Computed values

Task: estimate the DFT-HSE06 result for MoP2 in Cmc21 (-1.5% uniaxial strain along [100], other dimensions held).
Answer: density of states within about 0.2 eV of the Fermi energy 0.105 states/eV per atom

Task: estimate the HSE12 result for tetragonal Y₂PtNi in P4/mmm.
Answer: density of states within about 0.2 eV of the Fermi energy 0.448 states/eV per atom